ScHf2Rh5 in Pbam | r²SCAN | volume per atom: 15.9 Å³/atom
Ag$_{2}$CeS$_{3}$ in No. 65 | r²SCAN | calculated minimum direct energy gap: 0.08 eV